DFT results

Compound & Space group & System & Functional & Result \\
\hline
ScAcTeO$_{6}$ & P312 & +2% [0001] uniaxial strain & HSE06 hybrid DFT & cell parameter a 5.336 angstrom; lattice parameter c 5.410 angstrom; density ρ 6.170 g/cm³; average distance from each atom to its closest neighbor 2.014 angstrom; distance from actinium to the closest atom in its first coordination shell 2.558 angstrom; d$_{max}$ from Ac to its first coordination shell 2.558 angstrom \\
ZnCd$_{3}$Se$_{3}$Te & Cm & -1.5% [100] uniaxial strain & HSE06 hybrid DFT & cell parameter a 15.83 angstrom; unit-cell parameter b 4.345 angstrom; lattice parameter c 7.528 angstrom; density ρ 5.526 g/cm³; average distance from each atom to its closest neighbor 2.593 angstrom; distance from tellurium to the closest atom in its first coordination shell 2.651 angstrom \\
Rb$_{2}$CsCl$_{3}$ & P$\bar{3}$m1 & - & HSE06 hybrid DFT & cell parameter a 4.795 angstrom; lattice parameter c 11.75 angstrom; density ρ 2.913 g/cm³; average distance from each atom to its closest neighbor 3.369 angstrom \\
ZnIrLa & P$\bar{6}$m2 & - & r2SCAN meta-GGA & cell parameter a 4.333 angstrom; lattice parameter c 4.057 angstrom; density ρ 9.984 g/cm³; average distance from each atom to its closest neighbor 2.741 angstrom; distance from iridium to the closest atom in its first coordination shell 2.501 angstrom; d$_{max}$ from Ir to its first coordination shell 2.501 angstrom \\
HgCu$_{2}$SiSeS$_{2}$Te & Cm & - & HSE06 hybrid DFT & cell parameter a 8.175 angstrom; unit-cell parameter b 8.067 angstrom; lattice parameter c 6.754 angstrom; density ρ 5.786 g/cm³; average distance from each atom to its closest neighbor 2.317 angstrom; lattice parameter β (conventional cell) 126.2 ° \\
Ga$_{4}$TeS$_{3}$ & P3m1 & - & r2SCAN+D3(BJ) & cell parameter a 3.711 angstrom; lattice parameter c 15.87 angstrom; density ρ 4.409 g/cm³; average distance from each atom to its closest neighbor 2.399 angstrom; distance from gallium to the closest atom in its first coordination shell 2.364 angstrom; d$_{max}$ from Ga to its first coordination shell 2.569 angstrom \\
Na2CdZn3AlGaS8 & P1 & - & GGA-PBEsol & cell parameter a 6.400 angstrom; unit-cell parameter b 6.680 angstrom; lattice parameter c 8.122 angstrom; density ρ 3.384 g/cm³; average distance from each atom to its closest neighbor 2.340 angstrom \\
Cd2Hg3Te5 & R3m & - & r2SCAN meta-GGA & cell parameter a 4.647 angstrom; lattice parameter c 56.79 angstrom; density ρ 6.870 g/cm³; average distance from each atom to its closest neighbor 2.842 angstrom \\
CdMgSi$_{2}$P$_{4}$ & I$\bar{4}$ & -1.2% (001) biaxial strain & HSE06 hybrid DFT & cell parameter a 5.631 angstrom; lattice parameter c 10.51 angstrom; density ρ 3.157 g/cm³; average distance from each atom to its closest neighbor 2.321 angstrom; distance from phosphorus to the closest atom in its first coordination shell 2.248 angstrom; d$_{max}$ from P to its first coordination shell 2.558 angstrom \\
Ti$_{2}$GeN & R$\bar{3}$m & - & r2SCAN meta-GGA & cell parameter a 3.032 angstrom; lattice parameter c 19.52 angstrom; density ρ 5.846 g/cm³; average distance from each atom to its closest neighbor 2.250 angstrom \\
AlSiP & P3m1 & -3% [0001] uniaxial strain & r2SCAN meta-GGA & cell parameter a 3.883 angstrom; lattice parameter c 9.234 angstrom; density ρ 2.370 g/cm³; average distance from each atom to its closest neighbor 2.312 angstrom; distance from aluminum to the closest atom in its first coordination shell 2.314 angstrom; d$_{max}$ from Al to its first coordination shell 2.425 angstrom \\
CaCoRuGe2 & I-4m2 & - & r2SCAN meta-GGA & cell parameter a 4.091 angstrom; lattice parameter c 10.20 angstrom; density ρ 6.716 g/cm³; average distance from each atom to its closest neighbor 2.538 angstrom \\
In2Ga3P3As2 & R3m & +1% biaxial strain in the (11-20) plane & r2SCAN meta-GGA & cell parameter a 4.064 angstrom; lattice parameter c 50.25 angstrom; density ρ 4.763 g/cm³; average distance from each atom to its closest neighbor 2.442 angstrom; distance from arsenic to the closest atom in its first coordination shell 2.454 angstrom; d$_{max}$ from As to its first coordination shell 2.658 angstrom \\
P$_{2}$Se & P2$_{1}$/m & +0.75% (001) biaxial strain & r2SCAN+D3(BJ) & cell parameter a 5.324 angstrom; unit-cell parameter b 3.402 angstrom; lattice parameter c 7.406 angstrom; density ρ 3.664 g/cm³; average distance from each atom to its closest neighbor 2.273 angstrom; distance from selenium to the closest atom in its first coordination shell 2.320 angstrom \\
CuBa$_{2}$O$_{3}$ & Immm & - & r2SCAN meta-GGA & cell parameter a 3.800 angstrom; unit-cell parameter b 4.118 angstrom; lattice parameter c 13.05 angstrom; density ρ 6.279 g/cm³; average distance from each atom to its closest neighbor 2.196 angstrom; Cu–neighbour distance averaged over the 4 closest atoms 1.987 angstrom \\
Ba$_{2}$SeH$_{2}$ & I4/mmm & - & HSE06 hybrid DFT & cell parameter a 4.186 angstrom; lattice parameter c 13.84 angstrom; density ρ 4.871 g/cm³; average distance from each atom to its closest neighbor 2.806 angstrom; Se–neighbour distance averaged over the 8 closest atoms 3.496 angstrom \\